{"formula": "CoNiSi4", "sg": "C2/m", "case": "(100) surface, 18.5 Å film", "xc": "r²SCAN+rVV10", "remark": "doubtful: it includes the strain energy of another functional's geometry", "surface energy [J/m2]": 1.71}